Computed values

titania(B), (100) slab, 17.5 Å thick layer / DFT (PBEsol) / mean distance to the nearest neighbour 1.849 Å / distance between the film's outermost nuclei 17.28 Å / shortest distance between two atoms 1.729 Å
ZrTiSi2 (Pmc21), (010) surface, 10.4 Å film / DFT (PBE) / mean distance to the nearest neighbour 2.525 Å / distance between the film's outermost nuclei 9.321 Å / shortest distance between two atoms 2.387 Å
indium aluminum oxide InAlO$_3$ (#160), (11$\bar{2}$0) slab, 8.1 Å thick layer / DFT (PBEsol) / mean distance to the nearest neighbour 1.892 Å / distance between the film's outermost nuclei 8.009 Å / shortest distance between two atoms 1.723 Å
Al3Sn (I4/mmm), (100) surface, 8.5 Å film / DFT (PBEsol) / mean distance to the nearest neighbour 2.894 Å / distance between the film's outermost nuclei 6.926 Å / shortest distance between two atoms 2.840 Å
mitrofanovite Pt$_3$Te$_4$(10$\bar{1}$1) surface (#166), 6.9 Å thick layer / DFT (PBE) / mean distance to the nearest neighbour 2.620 Å / distance between the film's outermost nuclei 6.039 Å / shortest distance between two atoms 2.577 Å
tetragonal platinum monoxide(101) surface, 5.3 Å thick layer / DFT (PBEsol) / mean distance to the nearest neighbour 1.887 Å / distance between the film's outermost nuclei 3.087 Å / shortest distance between two atoms 1.864 Å
WTe$_2$ (tungsten telluride) (#160), 2D slab, 2L / rVV10 / mean distance to the nearest neighbour 2.767 Å / height between the outermost atoms 10.82 Å / mean spacing of the layers 7.163 Å
Al2 As1 Bi2 In1(010) surface (#8), 6.7 Å thick layer / DFT (r2SCAN) / mean distance to the nearest neighbour 2.590 Å / distance between the film's outermost nuclei 5.238 Å / shortest distance between two atoms 2.422 Å